{"compound": "wurtzite GaN", "system": "substitutional tantalum impurity at the gallium site, spin magnetic moments of 0 and 1 μB in charge states +2 and +1, respectively", "method": "DD-r²SCAN", "mass-weighted displacement ΔQ between the charge states (+2/+1) [amu^½ Å]": 1.71, "largest displacement of an atom between the charge states (+2/+1) [Å]": 0.10}
{"compound": "monoclinic HfO2", "space_group": "P21/c, no. 14", "system": "substitutional vanadium impurity at the hafnium site, spin magnetic moments of 0 and 1 μB in charge states +1 and 0, respectively", "method": "DFT-HSE06", "mass-weighted displacement ΔQ between the charge states (+1/0) [amu^½ Å]": 3.27, "largest displacement of an atom between the charge states (+1/0) [Å]": 0.29}
{"compound": "beta-Si3N4", "space_group": "P63/m", "system": "Se on N's site, on the N site with 3 Si neighbours at a mean 1.74 Å, net spin 0 μB at charge +1 and 1 μB at charge 0, in a metastable form at charge 0", "method": "DFT-r2SCAN", "remark": "one charge is never the lowest (negative U)", "mass-weighted displacement ΔQ between the charge states (+1/0) [amu^½ Å]": 2.07, "largest displacement of an atom between the charge states (+1/0) [Å]": 0.21}
{"compound": "diamond cubic Si", "space_group": "Fd-3m", "system": "interstitial Cd, net spin 1 μB at charge +1 and 0 μB at charge 0, in a metastable form at charge +1", "method": "DD-r²SCAN", "remark": "one charge is never the lowest (negative U)", "mass-weighted displacement ΔQ between the charge states (+1/0) [amu^½ Å]": 15.26, "largest displacement of an atom between the charge states (+1/0) [Å]": 1.38}
{"compound": "4H-SiC", "system": "pair made of a carbon monovacancy and a carbon monovacancy, on two quasi-cubic C lattice sites, total spin moment 0 μB in the 0 charge state and 1 μB in the -1 charge state", "method": "HISS", "mass-weighted displacement ΔQ between the charge states (0/-1) [amu^½ Å]": 1.72, "largest displacement of an atom between the charge states (0/-1) [Å]": 0.19}
{"compound": "alpha-quartz SiO2", "space_group": "P3221", "system": "Nb on Si's site, net spin 2 μB at charge -1 and 1 μB at charge -2", "method": "DD-r²SCAN", "mass-weighted displacement ΔQ between the charge states (-1/-2) [amu^½ Å]": 11.06, "largest displacement of an atom between the charge states (-1/-2) [Å]": 1.45}
{"compound": "α-Al2O3", "system": "gold interstitial, total magnetic moment 0 μB for q = +1 and 1 μB for q = 0, metastable configuration at q = +1", "method": "HISS", "remark": "one charge is never the lowest (negative U)", "mass-weighted displacement ΔQ between the charge states (+1/0) [amu^½ Å]": 3.69, "largest displacement of an atom between the charge states (+1/0) [Å]": 0.22}
{"compound": "InGaZnO4", "space_group": "P2/m, no. 10", "system": "substitutional selenium impurity at the oxygen site, cations ordered, O site, first shell of 1 Ga + 3 In with mean distance 2.15 Å, m_tot = 0 μB at q = +6 and 1 μB at q = +5, metastable (not lowest-energy) state at q = +6", "method": "DFT-HSE06", "remark": "it has rearranged away from the named sites; the same atoms are lower as another defect; one charge is never the lowest (negative U); an unsure charge correction", "mass-weighted displacement ΔQ between the charge states (+6/+5) [amu^½ Å]": 8.07, "largest displacement of an atom between the charge states (+6/+5) [Å]": 0.86}